Relaxed structures from a DFT study of C on P's site at the In core of the 90° Shockley partial in InP (F-43m)

They can include metastable forms and reference structures, such as a clean host or a free molecule. Learned potentials proposed many of the starting structures, and made any amorphous part.

The defect in the dipole's cell (CIn288P287, charge -1), relaxed in r2SCAN:
576
Lattice="20.4103 -20.5032 0.021 22.9027 20.5032 -0.0398 0 0 16.707" pbc="T T T"
P 21.134 -7.263 0.001
P 28.302 -7.267 0.002
In 23.543 -6.4 0
In 30.702 -6.434 0.023
P 30.782 -3.866 0.01
P 37.698 -3.929 -0.001
P 23.69 -3.837 -0.005
In 8.184 0.359 -0.003
P 36.878 2.94 -0.008
P 22.068 2.989 -0.012
In 17.373 3.897 -0.005
In 24.484 3.868 -0.014
P 17.443 6.443 0.004
P 24.6 6.423 -0.007
P 31.882 6.37 0.036
In 19.833 7.283 -0.005
In 27.021 7.275 -0.001
In 34.303 7.275 -0.013
P 12.647 9.785 -0.014
P 19.846 9.835 0.003
P 27.057 9.833 -0.007
In 15.041 10.621 0.031
In 22.243 10.699 -0.011
In 29.476 10.704 0.004
P 22.192 13.257 -0.016
P 29.448 13.26 -0.026
In 17.394 14.024 -0.004
In 24.6 14.114 -0.026
In 19.647 17.494 -0.032
P 3.554 -0.445 0.051
In 31.866 3.792 0.112
P 15.007 13.172 0.088
In 14.534 0.589 0.197
In 33.186 -3.088 0.289
P 33.933 -0.615 0.903
In 12.044 0.588 1.464
P 36.007 -0.627 1.743
P 12.751 -3.718 1.93
In 12.671 -6.294 2.027
P 30.05 -0.497 2.006
In 25.381 0.447 1.99
In 40.858 0.447 2.037
P 11.422 3.036 2.012
In 6.759 3.878 2.024
In 13.784 3.935 2.046
In 9.064 7.272 2.028
In 23.251 17.511 2.039
P 22.852 20.057 2.04
P 17.625 -17.507 2.088
In 20.04 -16.651 2.093
P 19.912 -14.095 2.092
P 27.083 -14.073 2.064
In 15.029 -13.26 2.096
In 22.321 -13.246 2.089
P 15.032 -10.682 2.089
P 22.284 -10.687 2.088
P 29.448 -10.686 2.077
In 31.858 -9.905 2.088
In 17.459 -9.819 2.092
In 24.683 -9.824 2.09
In 10.215 -9.75 2.111
P 31.845 -7.364 2.093
P 17.511 -7.253 2.095
P 24.718 -7.267 2.087
P 10.229 -7.168 2.097
In 19.937 -6.403 2.091
In 27.118 -6.424 2.086
P 27.223 -3.863 2.077
P 5.234 -3.816 2.099
P 20.084 -3.841 2.089
In 36.519 -3.141 2.103
In 22.51 -2.967 2.076
In 29.62 -3.039 2.094
In 7.662 -2.921 2.098
In 15.271 -2.932 2.057
P 15.902 -0.444 2.117
P 22.94 -0.427 2.056
In 4.795 0.419 2.123
In 18.272 0.422 2.107
P 4.391 2.968 2.069
P 18.506 2.98 2.083
P 25.707 2.994 2.062
In 35.545 3.731 2.078
In 28.161 3.83 2.072
In 20.896 3.853 2.083
P 35.503 6.329 2.064
P 21.006 6.411 2.085
P 28.243 6.396 2.081
P 13.84 6.472 2.081
In 16.244 7.26 2.093
In 23.406 7.283 2.084
In 30.677 7.25 2.13
P 16.247 9.807 2.115
P 23.44 9.842 2.082
P 30.706 9.828 2.093
In 18.638 10.662 2.093
In 25.851 10.704 2.08
P 18.59 13.216 2.094
P 25.818 13.264 2.069
In 20.978 14.089 2.075
In 28.24 14.129 2.067
P 20.855 16.646 2.054
In 34.226 -6.543 2.222
P 7.248 -0.382 2.24
P 33.033 2.889 2.25
P 34.17 -4.002 2.41
In 32.352 0.421 2.65
P 12.316 -0.423 3.855
In 28.827 0.431 4.038
In 37.091 0.432 3.993
In 11.636 -2.89 4.088
P 26.442 -0.438 4.13
P 39.571 -0.436 4.056
In 1.144 0.428 4.15
P 14.92 2.969 4.121
P 36.848 2.977 4.149
P 7.873 3.095 4.141
In 39.292 3.842 4.13
In 10.263 3.93 4.111
P 10.255 6.476 4.12
P 24.451 16.65 4.141
In 19.653 17.527 4.132
P 21.229 -17.522 4.18
In 23.633 -16.668 4.183
P 16.274 -14.102 4.179
P 23.507 -14.111 4.179
In 25.905 -13.263 4.172
In 18.697 -13.245 4.179
P 11.418 -10.673 4.194
P 18.672 -10.684 4.177
P 25.854 -10.707 4.174
In 28.25 -9.879 4.17
In 13.832 -9.763 4.172
In 21.087 -9.832 4.176
P 21.135 -7.271 4.175
P 28.247 -7.334 4.175
P 13.859 -7.182 4.15
In 30.66 -6.596 4.187
In 16.307 -6.363 4.183
In 23.539 -6.402 4.172
In 9.034 -6.229 4.192
P 30.641 -4.071 4.166
P 37.714 -3.901 4.204
P 16.427 -3.8 4.192
P 23.675 -3.844 4.167
P 9.06 -3.626 4.194
In 3.958 -2.992 4.182
In 18.891 -2.966 4.179
In 26.082 -2.985 4.162
P 3.547 -0.449 4.172
P 19.357 -0.434 4.237
In 14.71 0.393 4.195
In 21.785 0.436 4.178
P 29.355 2.95 4.183
P 22.086 2.988 4.166
In 17.307 3.827 4.163
In 24.502 3.859 4.155
P 17.408 6.388 4.18
P 24.617 6.421 4.165
P 31.878 6.357 4.243
In 19.802 7.249 4.173
In 34.309 7.247 4.163
In 12.652 7.282 4.169
In 27.036 7.287 4.166
P 12.642 9.824 4.175
P 19.83 9.806 4.177
P 27.082 9.854 4.164
In 15.051 10.611 4.211
In 22.226 10.68 4.17
In 29.506 10.741 4.174
P 22.18 13.238 4.163
P 29.511 13.318 4.157
In 17.398 14.044 4.188
In 24.586 14.096 4.156
In 31.849 3.78 4.332
P 15.029 13.152 4.264
In 8.365 0.574 4.377
In 32.928 -3.125 4.489
P 32.253 -0.634 5.128
In 10.845 0.579 5.659
P 30.174 -0.631 5.949
P 36.123 -0.5 6.136
In 40.829 0.432 6.148
In 29.581 -3.126 6.238
In 25.353 0.461 6.248
P 11.427 3.033 6.176
In 13.817 3.85 6.225
In 28.127 3.86 6.245
P 13.834 6.41 6.239
In 9.065 7.266 6.223
P 25.808 13.246 6.244
In 20.979 14.096 6.249
In 28.228 14.106 6.247
P 20.849 16.657 6.227
In 23.246 17.522 6.234
P 22.859 20.072 6.196
P 17.602 -17.518 6.262
In 20.024 -16.664 6.268
P 19.902 -14.105 6.27
P 27.082 -14.079 6.276
In 22.313 -13.256 6.269
In 15.071 -13.216 6.269
P 15.048 -10.651 6.259
P 22.275 -10.695 6.267
P 29.449 -10.687 6.261
In 31.853 -9.884 6.289
In 10.217 -9.754 6.284
In 17.475 -9.809 6.266
In 24.674 -9.833 6.258
P 17.524 -7.25 6.261
P 24.704 -7.277 6.262
P 31.845 -7.341 6.299
P 10.229 -7.172 6.28
In 27.106 -6.452 6.265
In 19.947 -6.402 6.264
In 12.669 -6.298 6.264
P 27.187 -3.896 6.261
P 5.213 -3.846 6.267
P 20.09 -3.846 6.265
P 12.738 -3.717 6.269
In 22.514 -2.976 6.262
In 36.512 -3.049 6.275
In 7.628 -2.929 6.299
In 15.238 -2.914 6.305
P 7.001 -0.439 6.318
P 22.948 -0.438 6.265
In 4.633 0.412 6.301
In 18.108 0.428 6.311
P 4.381 2.973 6.258
P 18.48 2.974 6.257
P 25.688 3.005 6.255
In 20.885 3.839 6.25
In 6.76 3.869 6.264
In 35.637 3.854 6.281
P 21 6.4 6.259
P 28.233 6.419 6.263
P 35.552 6.415 6.258
In 16.228 7.241 6.271
In 23.403 7.269 6.252
In 30.664 7.277 6.308
P 16.243 9.793 6.297
P 23.436 9.829 6.256
P 30.701 9.847 6.272
In 18.636 10.647 6.266
In 25.848 10.688 6.253
P 18.598 13.201 6.266
In 34.237 -6.532 6.367
P 15.648 -0.376 6.424
P 33.218 2.945 6.432
P 34.194 -3.986 6.485
In 33.844 0.469 6.822
P 10.582 -0.451 8.027
In 29.126 0.44 8.193
In 37.362 0.407 8.17
In 25.894 -13.206 8.344
P 25.871 -10.655 8.348
In 28.276 -9.824 8.346
P 13.886 -7.223 8.334
In 26.096 -2.96 8.343
In 11.268 -2.93 8.274
P 39.747 -0.453 8.279
P 26.64 -0.431 8.261
In 21.754 0.439 8.333
P 36.877 2.94 8.346
P 7.929 2.952 8.329
P 22.068 2.988 8.344
P 29.391 2.981 8.312
P 14.994 3.096 8.337
In 10.285 3.874 8.28
In 17.367 3.893 8.35
In 24.484 3.867 8.341
In 39.294 3.855 8.325
P 10.252 6.427 8.303
P 24.6 6.422 8.348
In 12.652 7.238 8.327
In 19.831 7.281 8.35
P 12.647 9.784 8.34
P 27.057 9.833 8.348
In 22.241 10.697 8.345
P 22.191 13.255 8.338
P 29.447 13.259 8.346
In 17.394 14.024 8.35
In 24.599 14.112 8.335
P 24.488 16.668 8.322
In 19.647 17.493 8.322
P 21.221 -17.526 8.358
In 23.624 -16.671 8.367
P 16.279 -14.089 8.362
P 23.512 -14.107 8.358
In 18.701 -13.237 8.361
P 18.673 -10.676 8.358
P 11.406 -10.644 8.391
In 13.836 -9.789 8.355
In 21.088 -9.824 8.356
P 21.134 -7.263 8.357
P 28.302 -7.267 8.354
In 16.322 -6.387 8.355
In 23.542 -6.4 8.354
In 30.702 -6.434 8.376
In 8.965 -6.349 8.383
P 30.782 -3.866 8.362
P 37.698 -3.93 8.352
P 8.849 -3.802 8.425
P 16.446 -3.833 8.372
P 23.69 -3.838 8.35
In 4.018 -2.982 8.391
In 18.897 -2.988 8.361
P 19.351 -0.454 8.35
P 3.55 -0.446 8.429
In 1.126 0.421 8.361
In 8.189 0.361 8.414
P 17.441 6.439 8.358
P 31.882 6.37 8.395
In 27.02 7.274 8.354
In 34.303 7.275 8.352
P 19.845 9.833 8.357
In 15.041 10.621 8.385
In 29.476 10.703 8.363
P 15.007 13.172 8.441
In 31.867 3.791 8.467
In 33.186 -3.087 8.641
In 14.513 0.584 8.56
P 33.933 -0.615 9.255
In 12.028 0.561 9.858
P 36.006 -0.627 10.096
In 25.382 0.448 10.345
P 17.625 -17.507 10.442
In 20.04 -16.651 10.448
P 19.913 -14.096 10.446
P 27.081 -14.062 10.417
In 22.322 -13.247 10.445
P 15.033 -10.682 10.448
P 22.285 -10.688 10.441
P 29.448 -10.684 10.43
In 31.858 -9.904 10.441
In 17.46 -9.82 10.448
In 24.684 -9.824 10.441
P 31.845 -7.363 10.446
P 24.719 -7.267 10.44
In 19.936 -6.405 10.447
In 27.119 -6.424 10.438
In 12.645 -6.278 10.38
P 27.226 -3.864 10.429
P 12.662 -3.706 10.354
In 22.512 -2.968 10.434
In 29.622 -3.039 10.447
In 15.195 -2.932 10.441
P 30.051 -0.497 10.36
P 22.942 -0.427 10.413
In 40.854 0.448 10.392
P 4.399 2.954 10.426
P 11.419 3.025 10.371
P 18.499 2.975 10.437
P 25.708 2.995 10.416
In 35.545 3.731 10.434
In 28.162 3.834 10.427
In 6.755 3.891 10.38
In 13.779 3.928 10.404
In 20.891 3.851 10.438
P 35.505 6.327 10.423
P 21.005 6.409 10.439
P 28.245 6.401 10.436
P 13.838 6.466 10.436
In 9.064 7.274 10.383
In 16.242 7.256 10.447
In 23.405 7.284 10.439
P 23.442 9.843 10.436
In 18.637 10.66 10.447
In 25.855 10.71 10.437
P 18.588 13.214 10.448
P 25.823 13.268 10.425
In 20.976 14.087 10.429
In 28.242 14.152 10.447
P 20.847 16.644 10.411
In 23.242 17.508 10.403
P 22.845 20.055 10.4
In 15.03 -13.258 10.452
In 10.204 -9.707 10.487
P 17.511 -7.254 10.455
P 10.204 -7.123 10.5
P 5.308 -3.795 10.481
P 20.087 -3.843 10.453
In 36.518 -3.141 10.455
P 15.88 -0.452 10.479
In 4.824 0.399 10.499
In 18.252 0.416 10.465
In 30.677 7.26 10.487
P 16.246 9.804 10.469
P 30.707 9.838 10.453
In 34.226 -6.542 10.575
P 7.272 -0.435 10.638
P 33.033 2.889 10.605
In 7.823 -2.999 10.738
P 34.168 -4.002 10.762
In 32.353 0.421 11.004
P 12.263 -0.536 12.207
In 37.089 0.431 12.346
In 11.228 -2.985 12.448
P 39.567 -0.437 12.409
In 28.829 0.432 12.391
P 21.233 -17.522 12.534
In 23.64 -16.674 12.536
P 16.276 -14.103 12.533
P 23.508 -14.116 12.532
In 25.901 -13.257 12.525
In 18.698 -13.246 12.532
P 11.417 -10.663 12.548
P 18.675 -10.686 12.531
P 25.853 -10.702 12.528
In 28.25 -9.877 12.523
In 21.089 -9.833 12.53
In 13.829 -9.75 12.525
P 21.137 -7.273 12.528
P 28.248 -7.333 12.528
P 13.846 -7.173 12.504
In 30.66 -6.596 12.541
In 16.292 -6.363 12.537
In 23.541 -6.404 12.525
In 9.031 -5.931 12.544
P 30.642 -4.07 12.52
P 16.409 -3.801 12.544
P 23.682 -3.846 12.52
C 9.022 -3.665 12.536
In 3.974 -3.015 12.538
In 18.875 -2.967 12.532
In 26.087 -2.985 12.515
P 3.543 -0.466 12.525
P 26.445 -0.438 12.483
In 1.149 0.428 12.503
In 14.647 0.358 12.547
In 21.781 0.436 12.531
P 14.905 2.944 12.474
P 22.086 2.988 12.519
P 29.357 2.952 12.537
P 36.849 2.974 12.503
P 7.875 3.127 12.497
In 17.293 3.813 12.516
In 39.291 3.841 12.484
In 10.27 3.937 12.468
In 24.503 3.864 12.508
P 17.403 6.378 12.533
P 24.622 6.427 12.518
P 10.258 6.482 12.474
In 19.797 7.244 12.526
In 12.654 7.286 12.522
In 27.042 7.302 12.52
In 34.307 7.256 12.517
P 12.642 9.827 12.528
P 19.829 9.802 12.53
P 27.099 9.872 12.518
In 22.225 10.677 12.524
In 29.522 10.791 12.527
P 22.178 13.235 12.517
P 29.559 13.369 12.511
In 17.397 14.044 12.542
In 24.584 14.095 12.51
P 24.455 16.649 12.495
In 19.647 17.526 12.487
P 37.709 -3.902 12.557
P 19.352 -0.436 12.589
P 31.879 6.361 12.597
In 15.052 10.612 12.565
P 15.029 13.153 12.618
In 8.351 0.613 12.741
In 31.85 3.783 12.686
In 32.929 -3.125 12.842
P 32.254 -0.634 13.482
In 10.848 0.58 13.986
In 7.811 -3.005 14.346
P 30.174 -0.631 14.302
P 36.123 -0.5 14.49
In 40.827 0.432 14.5
P 11.435 3.031 14.529
P 22.855 20.071 14.545
P 17.602 -17.518 14.615
In 20.024 -16.664 14.619
P 19.902 -14.105 14.623
P 27.08 -14.065 14.63
In 22.314 -13.257 14.621
In 15.071 -13.215 14.621
P 15.05 -10.651 14.608
P 22.276 -10.696 14.621
P 29.449 -10.683 14.615
In 31.853 -9.882 14.642
In 17.476 -9.81 14.617
In 24.675 -9.833 14.613
In 10.206 -9.709 14.616
P 17.524 -7.252 14.608
P 24.705 -7.277 14.617
P 10.202 -7.125 14.583
In 27.107 -6.452 14.619
In 19.946 -6.404 14.614
In 12.644 -6.279 14.617
P 27.189 -3.897 14.615
P 5.298 -3.823 14.589
P 20.094 -3.848 14.606
P 12.659 -3.704 14.558
In 29.583 -3.126 14.593
In 22.517 -2.977 14.61
In 36.511 -3.048 14.63
In 15.171 -2.918 14.63
P 7.02 -0.513 14.631
P 22.95 -0.438 14.615
In 4.667 0.394 14.631
In 25.355 0.463 14.599
P 4.389 2.961 14.608
P 18.477 2.971 14.608
P 25.689 3.007 14.607
In 20.882 3.838 14.601
In 6.755 3.887 14.616
In 13.82 3.853 14.575
In 28.128 3.864 14.597
In 35.637 3.854 14.632
P 13.836 6.412 14.592
P 21 6.4 14.611
P 28.235 6.423 14.615
P 35.554 6.413 14.606
In 16.23 7.242 14.623
In 9.066 7.271 14.576
In 23.403 7.271 14.604
P 23.44 9.831 14.608
P 30.702 9.858 14.619
In 18.636 10.647 14.619
In 25.853 10.694 14.603
P 18.597 13.2 14.62
P 25.814 13.251 14.595
In 20.978 14.096 14.601
In 28.231 14.132 14.574
P 20.844 16.656 14.579
In 23.24 17.52 14.579
P 31.845 -7.339 14.653
In 34.237 -6.532 14.721
In 18.094 0.424 14.657
In 30.665 7.287 14.658
P 16.244 9.793 14.65
P 34.193 -3.986 14.839
P 15.632 -0.385 14.767
P 33.218 2.945 14.785
In 33.845 0.469 15.176
P 10.585 -0.443 16.373
In 29.126 0.44 16.546
In 37.362 0.407 16.523
In 11.271 -2.924 16.602
P 39.748 -0.453 16.633
P 26.64 -0.431 16.614
In 10.284 3.874 16.624
P 21.221 -17.526 16.709
In 23.623 -16.671 16.709
P 16.279 -14.089 16.714
P 23.512 -14.107 16.709
In 18.701 -13.237 16.713
In 25.894 -13.205 16.703
P 18.673 -10.676 16.711
P 25.871 -10.654 16.705
P 11.406 -10.644 16.713
In 13.836 -9.788 16.701
In 21.089 -9.824 16.709
In 28.276 -9.824 16.701
P 13.886 -7.222 16.673
In 16.322 -6.388 16.7
In 8.966 -6.346 16.705
P 8.85 -3.8 16.654
P 16.45 -3.834 16.677
In 4.026 -2.981 16.675
In 18.9 -2.987 16.695
In 26.097 -2.96 16.696
P 19.352 -0.454 16.693
In 1.129 0.421 16.702
In 21.755 0.439 16.68
P 7.928 2.952 16.668
P 29.391 2.981 16.664
P 15 3.103 16.689
In 39.295 3.855 16.677
P 10.251 6.428 16.655
In 12.652 7.239 16.679
P 24.494 16.671 16.658
